Simulation summary

BaRhGeH (P4/nmm)
functional: r2SCAN
density: 6.26 g/cm³
decomposition energy (negative if stable): 5 meV/atom
crystal binding energy relative to isolated atoms: 4.17 eV/atom
electronic density of states at the Fermi level N(EF): 0.20 per eV per atom

Co1 Mn9 N12 Zn2 (Fmmm, #69)
functional: r2SCAN
density: 6.49 g/cm³
decomposition energy (negative if stable): 49 meV/atom
crystal binding energy relative to isolated atoms: 4.33 eV/atom
electronic density of states at the Fermi level N(EF): 0.18 per eV per atom

Cr3 Mg13 S16 (Im-3, #204)
functional: r2SCAN
density: 2.95 g/cm³
decomposition energy (negative if stable): 14 meV/atom
crystal binding energy relative to isolated atoms: 4.01 eV/atom

Ca2 Na1 O4 Sc1 (I4/mmm, #139)
functional: r2SCAN
density: 3.49 g/cm³
crystal binding energy relative to isolated atoms: 5.69 eV/atom

Hf1 N2 Sc1 (R-3m, #166)
functional: r2SCAN
density: 9.11 g/cm³
decomposition energy (negative if stable): -6 meV/atom
electronic density of states at the Fermi level N(EF): 0.22 per eV per atom

O8 Ta1 Y1 Zr2 (P2/c, #13)
functional: r2SCAN
density: 6.53 g/cm³
decomposition energy (negative if stable): 63 meV/atom
crystal binding energy relative to isolated atoms: 7.44 eV/atom

In3 O6 Sn1 (Ia-3, #206)
functional: r2SCAN
density: 6.93 g/cm³
crystal binding energy relative to isolated atoms: 4.48 eV/atom
electronic density of states at the Fermi level N(EF): 0.081 per eV per atom

indium monoiodide (InI) (Cmcm, #63)
functional: r2SCAN+rVV10
density: 5.57 g/cm³
crystal binding energy relative to isolated atoms: 2.57 eV/atom
measured: density 5.32 g/cm³, cohesive energy 2.35 eV per atom

B10 Ta4 Tm1 (Cmmm, #65)
functional: r2SCAN
density: 11.72 g/cm³
decomposition energy (negative if stable): 50 meV/atom
electronic density of states at the Fermi level N(EF): 0.24 per eV per atom

Bi3 O7 Ta1 (C222₁, #20)
functional: r2SCAN+rVV10
density: 9.44 g/cm³
decomposition energy (negative if stable): 20 meV/atom
crystal binding energy relative to isolated atoms: 5.22 eV/atom
measured: Bi3 O7 Ta1 (phase not stated): density 9.327 g/cm³ (from XRD lattice parameters)

Lu4Cu3ZnSn4 (P-43m)
functional: r2SCAN
density: 9.20 g/cm³
decomposition energy (negative if stable): 28 meV/atom
crystal binding energy relative to isolated atoms: 4.20 eV/atom
electronic density of states at the Fermi level N(EF): 0.19 per eV per atom

Al1 Ca2 O4 (I4/mmm, #139)
functional: r2SCAN
density: 3.54 g/cm³
decomposition energy (negative if stable): 86 meV/atom
crystal binding energy relative to isolated atoms: 5.70 eV/atom
electronic density of states at the Fermi level N(EF): 0.40 per eV per atom

Ba2 Ce1 O4 (Pbam, #55)
functional: r2SCAN
density: 6.12 g/cm³
decomposition energy (negative if stable): -11 meV/atom
crystal binding energy relative to isolated atoms: 6.02 eV/atom

Ge1 Hf1 S4 Sn1 (Pnma, #62)
functional: r2SCAN+rVV10
density: 5.26 g/cm³
decomposition energy (negative if stable): 31 meV/atom
crystal binding energy relative to isolated atoms: 4.77 eV/atom

B3 Ca1 Ga1 O7 (Cmme, #67)
functional: r2SCAN
density: 4.02 g/cm³
decomposition energy (negative if stable): 4 meV/atom
crystal binding energy relative to isolated atoms: 6.31 eV/atom

ferrotapiolite (ferrous tantalate)
functional: r2SCAN+U
density: 8.15 g/cm³
decomposition energy (negative if stable): -47 meV/atom
measured: density 7.9 g/cm³ (tapiolite)

manganese hexafluorozirconate (MnZrF₆) (R-3, #148)
functional: r2SCAN+U+rVV10
density: 3.77 g/cm³
decomposition energy (negative if stable): 36 meV/atom
measured: MnZrF6 (cubic, ordered ReO3 type, Fm-3m): density 3.177 g/cm³ (X-ray density)

Ga1 Ni1 Ta1 (Pnma, #62)
functional: r2SCAN
density: 12.20 g/cm³
decomposition energy (negative if stable): 50 meV/atom
crystal binding energy relative to isolated atoms: 5.50 eV/atom
electronic density of states at the Fermi level N(EF): 0.17 per eV per atom

Al1 Mg1 P3 Si1 (C222, #21)
functional: r2SCAN
density: 2.30 g/cm³
decomposition energy (negative if stable): 58 meV/atom
crystal binding energy relative to isolated atoms: 3.90 eV/atom

Ca1 Nb2 O4 (Pbcm, #57)
functional: r2SCAN+rVV10
density: 5.52 g/cm³
decomposition energy (negative if stable): 17 meV/atom
crystal binding energy relative to isolated atoms: 6.82 eV/atom

half-Heusler MgCuSb (F-43m, #216)
functional: r2SCAN
density: 5.89 g/cm³
decomposition energy (negative if stable): -52 meV/atom
crystal binding energy relative to isolated atoms: 3.05 eV/atom
electronic density of states at the Fermi level N(EF): 0.11 per eV per atom

SiOS (C2221)
functional: vdW-DF-cx
density: 2.44 g/cm³
decomposition energy (negative if stable): 124 meV/atom

In1 Na1 Sb4 (C2, #5)
functional: r2SCAN+rVV10
density: 5.48 g/cm³
crystal binding energy relative to isolated atoms: 2.67 eV/atom

hafnium disilicide (HfSi₂) (Fddd, #70)
functional: r2SCAN
density: 8.12 g/cm³
decomposition energy (negative if stable): 88 meV/atom
crystal binding energy relative to isolated atoms: 5.72 eV/atom
electronic density of states at the Fermi level N(EF): 0.29 per eV per atom
measured: HfSi2 (Cmcm): density 7.98 g/cm³

InGaAl2S4 (I422)
functional: r2SCAN
density: 3.42 g/cm³
decomposition energy (negative if stable): 116 meV/atom
crystal binding energy relative to isolated atoms: 3.90 eV/atom

NaTl6In7S14 (R-3)
functional: r2SCAN
density: 6.21 g/cm³
decomposition energy (negative if stable): 12 meV/atom
crystal binding energy relative to isolated atoms: 3.31 eV/atom

Ni3 Yb1 (R-3m, #166)
functional: r2SCAN
density: 10.46 g/cm³
decomposition energy (negative if stable): -4 meV/atom
crystal binding energy relative to isolated atoms: 4.27 eV/atom
electronic density of states at the Fermi level N(EF): 1.69 per eV per atom

LiCaN (P21/c)
functional: r2SCAN
density: 2.41 g/cm³
decomposition energy (negative if stable): 31 meV/atom
crystal binding energy relative to isolated atoms: 3.56 eV/atom

bismuth scandium oxide (BiScO₃) (Pna2₁, #33)
functional: r2SCAN
density: 7.43 g/cm³
crystal binding energy relative to isolated atoms: 5.51 eV/atom

CaGa2Si2As2 (R-3m)
functional: r2SCAN
density: 4.15 g/cm³
decomposition energy (negative if stable): 11 meV/atom
crystal binding energy relative to isolated atoms: 3.81 eV/atom

Hf2 Ir3 Zr3 (P6₃/mcm, #193)
functional: PBEsol
density: 13.39 g/cm³
electronic density of states at the Fermi level N(EF): 0.94 per eV per atom

O4 Rb4 Sn1 (P2₁/c, #14)
functional: r2SCAN
density: 4.23 g/cm³
decomposition energy (negative if stable): -59 meV/atom
crystal binding energy relative to isolated atoms: 3.58 eV/atom